First-principles data

optB88-vdW//r2SCAN+rVV10 predicts that the reaction Ru(tmm)(CO)3 → C7H5O3Ru* + H* (by C-H scission; Ru(tmm)(CO)3 = tricarbonyl(trimethylenemethane)ruthenium) at a full inhibitor layer of aniline (bound by aniline → C6H6N* + ½ H2; 2.0 per nm²) on bare (0001) face of cobalt (1.47 nm² cell) (remark: not checked against measurements; the inhibitors move aside, over an unknown barrier; the top may be a constrained point on the way into the layer) has a transition-state energy (relative to the separated reactants) of 0.07 eV and a shift of the transition-state energy by the inhibitor (inhibited less uninhibited surface, each at its best site) of 2.04 eV. ωB97M-V//r2SCAN+rVV10 predicts that the reaction Mo(cht)(CO)3 → Mo(cht)(CO)2* + CO (Mo(cht)(CO)3 = tricarbonyl(cycloheptatriene)molybdenum) at a full inhibitor layer of acetylacetone (enol) (bound by Hacac + OH* → C5H7O2* + H2O; 3.6 per nm²), less one molecule per cell, on a-Al$_2$O$_3$ slab with 7.2 surface OH per nm² (1.11 nm² cell) (remark: not checked against measurements; a lower path may exist; an unconfirmed saddle; one patch of a glass that a learned potential made; the slab has a lower form) has a transition-state energy (relative to the separated reactants) of 1.72 eV, an activation barrier (from the adsorbed state) of 2.52 eV and a shift of the transition-state energy by the inhibitor (inhibited less uninhibited surface, each at its best site) of 1.54 eV. HSE06-D3(BJ)//r2SCAN+rVV10 gives the reaction O-H* + Hf(NO3)4 → O-Hf(NO3)3* + HNO3 on a-HfO$_2$ slab with 6.7 surface OH per nm² (1.19 nm² cell) (remark: r2SCAN+rVV10 missed its lab check on barriers; one patch of a glass that a learned potential made) a transition-state energy (relative to the separated reactants) of -1.49 eV. rev-vdW-DF2//r2SCAN+rVV10 predicts that the reaction MoCl5 → MoCl4* + Cl* at a full inhibitor layer of 1,3-dimethylimidazol-2-ylidene (bound by IMe → C5H7N2* + ½ H2; 2.6 per nm²), less one molecule per cell, on bare (110) face of molybdenum (1.54 nm² cell) (remark: not checked against measurements) has a transition-state energy (relative to the separated reactants) of -5.24 eV, an activation barrier (from the adsorbed state) of 0.03 eV and a reaction energy (from the separated reactants to the adsorbed products) of -5.42 eV. PBE0-D3(BJ) on r2SCAN+rVV10 geometries gives the reaction Ta-O + NH3 → Ta-NH2 + H-O of one molecule with one Ta-O bond in amorphous Ta2O5 (at one 2.02 Å bond picked as typical, with the attacked Ta bonded to 6 O, and the leaving O to 2 Ta at an angle of 167° to the bond) (remark: barely checked against measurements; a learned potential made the glass; other bonds change too; probably about 0.2 eV too low, to judge by coupled cluster on molecules; the search is unsure in glasses with a metal; the attacked bond doesn't fully break; a higher saddle may lie on the way) a transition-state energy (relative to the free gas and the empty glass) of 1.76 eV. rev-vdW-DF2 on r2SCAN+rVV10 geometries predicts that the reaction Si-O + NH3 → Si-NH2 + H-O of one molecule with one Si-O bond in low-k organosilicate glass (SiCOH) with a 1:3 CH3:Si ratio (Si$_{30}$C$_{10}$O$_{55}$H$_{30}$ supercell) (at one 1.62 Å bond picked for a low transition state, with the attacked Si bonded to 4 O, and the leaving O to 2 Si at an angle of 122° to the bond) (remark: barely checked against measurements; the glass is a bond-switching model; probably about 0.2 eV too low, to judge by coupled cluster on molecules) has a transition-state energy (relative to the free gas and the empty glass) of 0.76 eV. rev-vdW-DF2 on r2SCAN+rVV10 geometries gives the reaction Si-O + HF → Si-F + H-O of one molecule with one Si-O bond in BPSG oxide with atomic ratios B/Si = 3/14 and P/Si = 2/14 (simulation cell Si$_{28}$B$_6$P$_4$O$_{75}$) (at one 1.61 Å bond picked as typical, with the attacked Si bonded to 4 O, and the leaving O to 2 Si at an angle of 137° to the bond) (remark: barely checked against measurements; the glass is a bond-switching model; probably about 0.2 eV too low, to judge by coupled cluster on molecules; the highest of 2 saddles) a transition-state energy (relative to the free gas and the empty glass) of 0.92 eV and an activation barrier (from the molecule's lowest state beside the bond) of 1.08 eV. r2SCAN+rVV10 gives the reaction HfCp2Me2 → Hf(C5H5)2Me* + Me* (HfCp2Me2 = bis(cyclopentadienyl)dimethylhafnium) at a full inhibitor layer of butylphosphonic acid (bound by BuPO3H2 → PC4H10O3* + ½ H2; 5.4 per nm²), less one molecule per cell, on bare (110) face of tungsten (1.48 nm² cell) (remark: not checked against measurements; from a constrained structure, not a true saddle; the inhibitors move aside, over an unknown barrier; the reference layer relaxed to a lower form) a transition-state energy (relative to the separated reactants) of 5.51 eV and a shift of the transition-state energy by the inhibitor (inhibited less uninhibited surface, each at its best site) of 7.91 eV. r2SCAN+rVV10 gives the reaction Si-O + CH3OH → Si-OCH3 + H-O of one molecule with one Si-O bond in SiO$_2$ (amorphous) (mean over 3 typical bonds) (remark: barely checked against measurements; a learned potential made the glass; probably about 0.2 eV too low, to judge by coupled cluster on molecules) a transition-state energy (relative to the free gas and the empty glass) of 1.28 eV and an activation barrier (from the molecule's lowest state beside the bond) of 1.55 eV. r2SCAN+rVV10 predicts that the reaction O-[C4H12NSi]* + Ru(EtCp)2 → O-Ru(EtCp)* + [C4H12NSi]EtCp (Ru(EtCp)2 = bis(ethylcyclopentadienyl)ruthenium) at a full inhibitor layer of bis(dimethylamino)dimethylsilane (bound by SiMe2(NMe2)2 + H* → SiC4H12N* + C2H7N; 1.4 per nm²), less one molecule per cell, on Cu2O(100) with 5.6 bridging OH per nm² (a model of copper's native oxide) (1.43 nm² cell) (remark: not checked against measurements; from a constrained structure, not a true saddle) has a transition-state energy (relative to the separated reactants) of 3.45 eV and an activation barrier (from the adsorbed state) of 4.73 eV. optB88-vdW//r2SCAN+rVV10 predicts that the reaction Ru(tmm)(CO)3 → Ru(CO)3* + tmm* (Ru(tmm)(CO)3 = tricarbonyl(trimethylenemethane)ruthenium) at a full inhibitor layer of butylphosphonic acid (bound by BuPO3H2 → PC4H10O3* + ½ H2; 5.4 per nm²) on bare (111) face of copper (1.48 nm² cell) (remark: not checked against measurements; a surface atom is drawn up, over an unknown barrier; from a constrained structure, not a true saddle; its electronic state is in doubt) has a transition-state energy (relative to the separated reactants) of 2.55 eV, an activation barrier (from the adsorbed state) of 3.05 eV and a shift of the transition-state energy by the inhibitor (inhibited less uninhibited surface, each at its best site) of 2.65 eV. r2SCAN+rVV10 predicts that the reaction [C5H5N]* + Ru(tmm)(CO)3 → [C5H5N]Ru(tmm)(CO)2* + CO (Ru(tmm)(CO)3 = tricarbonyl(trimethylenemethane)ruthenium) at a full inhibitor layer of pyridine (bound by pyridine → pyridine*; 2.5 per nm²) on bare Ru(0001) (1.57 nm² cell) (remark: not checked against measurements; an unconfirmed saddle) has a transition-state energy (relative to the separated reactants) of 1.04 eV and an activation barrier (from the adsorbed state) of 1.72 eV. PBE0-D3(BJ) on r2SCAN+rVV10 geometries predicts that the reaction Si-N + H2 → Si-H + H-N of one molecule with one Si-N bond in non-crystalline SiCN hydrogenated to 39 at.% H (cell formula Si$_{36}$N$_{22}$C$_{28}$H$_{54}$) (at one 1.79 Å bond picked for a low transition state, with the attacked Si bonded to 1 N and 3 C, and the leaving N to 3 Si at angles of 106° and 115° to the bond) (remark: barely checked against measurements; the glass is a bond-switching model; other bonds change too; probably about 0.2 eV too low, to judge by coupled cluster on molecules; the highest of 2 saddles) has a transition-state energy (relative to the free gas and the empty glass) of 1.54 eV and an activation barrier (from the molecule's lowest state beside the bond) of 1.67 eV. optB88-vdW//r2SCAN+rVV10 predicts that the reaction N-H* + HfCl4 → N-HfCl3* + HCl at a full inhibitor layer of butanoic acid (bound by nPrCOOH + NH2* → C4H7O2* + NH3; 4.3 per nm²), less one molecule per cell, on amorphous Si3N4 with 4.3 NH2 and 4.3 NH per nm² (1.16 nm² cell) (remark: not checked against measurements; its edge-sharing tetrahedra may be unusually reactive; one patch of a glass that a learned potential made; the slab has a lower form) has a transition-state energy (relative to the separated reactants) of 0.19 eV, an activation barrier (from the adsorbed state) of 1.65 eV, a shift of the transition-state energy by the inhibitor (inhibited less uninhibited surface, each at its best site) of 1.41 eV, a reaction energy (from the separated reactants to the adsorbed products) of -0.44 eV and a reaction energy (from the separated reactants to the separated products) of -0.27 eV. optB88-vdW//r2SCAN+rVV10 gives the reaction [C2H5O]* + MoO2Cl2 → Cl* + [C2H5O]MoO2Cl at a full inhibitor layer of ethanol (bound by EtOH → C2H5O* + H*; 5.1 per nm²) on bare TiSi$_2$ (C54) (001) (1.57 nm² cell) (remark: not checked against measurements; from a constrained structure, not a true saddle; the slab has a lower form; the top may be a constrained point on the way into the layer) a transition-state energy (relative to the separated reactants) of -0.10 eV and an activation barrier (from the adsorbed state) of 0.58 eV. r2SCAN on r2SCAN+rVV10 geometries predicts that the reaction Si-O + H2O → Si-OH + H-O of one molecule with one Si-O bond in x = 1.5 composition of a-SiOₓ modeled by Si$_{44}$O$_{66}$ (at one 1.64 Å bond picked for a low transition state, with the attacked Si bonded to 3 O and 1 Si, and the leaving O to 2 Si at an angle of 141° to the bond) (remark: barely checked against measurements; the glass is a bond-switching model; probably about 0.2 eV too low, to judge by coupled cluster on molecules) has a transition-state energy (relative to the free gas and the empty glass) of 0.62 eV and an activation barrier (from the molecule's lowest state beside the bond) of 0.89 eV. optB88-vdW//r2SCAN+rVV10 predicts that the reaction O-H* + MoO2Cl2 → O-MoOCl2(OH)* at a full inhibitor layer of trimethoxy(propyl)silane (bound by Si(nPr)(OMe)3 + H* → SiC5H13O2* + CH4O; 1.8 per nm²) on TiN(111) surface with a full O monolayer at bulk-continuation N sites, one in three O present as O-H (1.62 nm² cell) (remark: not checked against measurements; from a constrained structure, not a true saddle) has a transition-state energy (relative to the separated reactants) of -0.81 eV and a shift of the transition-state energy by the inhibitor (inhibited less uninhibited surface, each at its best site) of -0.27 eV. rev-vdW-DF2 on r2SCAN+rVV10 geometries predicts that the reaction Si-N + H2O → Si-OH + H-N of one molecule with one Si-N bond in Si-rich a-SiN:H with 13 at.% H (Si$_{52}$N$_{56}$H$_{16}$ model) (at one 1.81 Å bond picked for a low product, with the attacked Si bonded to 1 H, 2 N and 1 Si, and the leaving N to 3 Si at angles of 107° and 133° to the bond) (remark: barely checked against measurements; the glass is a bond-switching model; probably about 0.2 eV too low, to judge by coupled cluster on molecules; includes a lasting rearrangement of the glass) has a transition-state energy (relative to the free gas and the empty glass) of 0.73 eV. r2SCAN+rVV10 gives the reaction Si-O + HCl → Si-Cl + H-O of one molecule with one Si-O bond in organosilicate glass (SiCOH) with CH2 as a quarter of its bridges (modelled as Si32C16O48H32) (at one 1.62 Å bond picked as typical, with the attacked Si bonded to 3 O and 1 C, and the leaving O to 2 Si at an angle of 142° to the bond) (remark: barely checked against measurements; the glass is a bond-switching model; probably about 0.2 eV too low, to judge by coupled cluster on molecules; the highest of 2 saddles; the attacked bond doesn't fully break; a higher saddle may lie on the way) a transition-state energy (relative to the free gas and the empty glass) of 1.90 eV and an activation barrier (from the molecule's lowest state beside the bond) of 2.14 eV.